A15 Zr3Au (space group Pm-3n); r²SCAN; resistivity at 300 K: 49.8 μΩ cm